{"compound": "YBH4Br2", "space_group": "Imm2", "method": "DFT-r2SCAN", "electronic permittivity by r2SCAN": 3.33}
{"compound": "rubidium oxide", "space_group": "P21/c", "method": "DFT-r2SCAN", "electronic permittivity by r2SCAN": 3.30}
{"compound": "SrCsTeCl", "space_group": "P4/nmm", "method": "DFT-r2SCAN", "electronic permittivity by r2SCAN": 3.76}
{"compound": "monoclinic Cu2SiS3", "space_group": "Cc", "method": "DFT-r2SCAN", "electronic permittivity by r2SCAN": 7.92}
{"compound": "NaBeAs", "space_group": "P63/mmc", "method": "DFT-r2SCAN", "electronic permittivity by r2SCAN": 7.11}
{"compound": "AgLuSe2", "space_group": "P212121", "method": "DFT-r2SCAN", "electronic permittivity by r2SCAN": 7.89}
{"compound": "HgSb2O6", "space_group": "P-31m", "method": "DFT-r2SCAN", "electronic permittivity by r2SCAN": 4.41}
{"compound": "Zn3Ba2As2O2", "space_group": "I4/mmm", "method": "DFT-r2SCAN", "electronic permittivity by r2SCAN": 8.54}
{"compound": "orthorhombic potassium calcium chloride", "method": "DFT-r2SCAN", "electronic permittivity by r2SCAN": 2.53}
{"compound": "CdTlBr3", "space_group": "Cmcm", "method": "DFT-r2SCAN", "electronic permittivity by r2SCAN": 4.61}
{"compound": "Na(HF)2F·H2O", "space_group": "Cc", "method": "DFT-r2SCAN", "electronic permittivity by r2SCAN": 1.78}
{"compound": "Bi2SrO6", "space_group": "P-31m", "method": "DFT-r2SCAN", "electronic permittivity by r2SCAN": 4.05}
{"compound": "Rb2SbBrCl4", "space_group": "C2", "method": "DFT-r2SCAN", "electronic permittivity by r2SCAN": 3.59}
{"compound": "B3O4F", "space_group": "Fdd2", "method": "DFT-r2SCAN", "electronic permittivity by r2SCAN": 2.00}
{"compound": "ZnCa2H6", "space_group": "Fm-3m", "method": "DFT-r2SCAN", "electronic permittivity by r2SCAN": 5.64}
{"compound": "NaLu2TaO4F4", "space_group": "I-4", "method": "DFT-r2SCAN", "electronic permittivity by r2SCAN": 3.09}
{"compound": "ScCu3S3", "space_group": "R-3", "method": "DFT-r2SCAN", "electronic permittivity by r2SCAN": 10.28}
{"compound": "gallium niobate", "space_group": "Pnc2", "method": "DFT-r2SCAN", "electronic permittivity by r2SCAN": 5.07}
{"compound": "In2Ag2GeS6", "space_group": "Cc", "method": "DFT-r2SCAN", "electronic permittivity by r2SCAN": 6.20}
{"compound": "CuLi5N2", "space_group": "Pmmm", "method": "DFT-r2SCAN", "electronic permittivity by r2SCAN": 7.45}
{"compound": "cesium fluorochromate", "space_group": "Cc", "method": "DFT-r2SCAN", "electronic permittivity by r2SCAN": 2.53}
{"compound": "HgS", "space_group": "Pnma", "method": "DFT-r2SCAN", "electronic permittivity by r2SCAN": 7.05, "experiment": "HgS (β, cubic, F-43m): electronic permittivity = 11.3"}
{"compound": "Sr2Li11N5", "space_group": "Cmmm", "method": "DFT-r2SCAN", "electronic permittivity by r2SCAN": 5.50}
{"compound": "BiMgK", "space_group": "P4/nmm", "method": "DFT-r2SCAN", "electronic permittivity by r2SCAN": 7.97}
{"compound": "Zn4CaSrN4", "space_group": "P-3m1", "method": "DFT-r2SCAN", "electronic permittivity by r2SCAN": 7.16}
{"compound": "CaBeO2", "space_group": "Pna21", "method": "DFT-r2SCAN", "electronic permittivity by r2SCAN": 3.24}
{"compound": "MgP2O6", "space_group": "I-42m", "method": "DFT-r2SCAN", "electronic permittivity by r2SCAN": 1.84}
{"compound": "ordered ZnTe0.25S0.75", "space_group": "I-42m", "method": "DFT-r2SCAN", "electronic permittivity by r2SCAN": 6.10}
{"compound": "TiLaLiO4", "space_group": "I-4", "method": "DFT-r2SCAN", "electronic permittivity by r2SCAN": 3.98}
{"compound": "niobium tetrabromide", "space_group": "C2/m", "method": "DFT-r2SCAN", "electronic permittivity by r2SCAN": 5.28}
{"compound": "lithium thioantimonate", "space_group": "I-42m", "method": "DFT-r2SCAN", "electronic permittivity by r2SCAN": 4.18}
{"compound": "arsenolite (As4O6)", "space_group": "Fd-3m", "method": "DFT-r2SCAN", "electronic permittivity by r2SCAN": 3.20}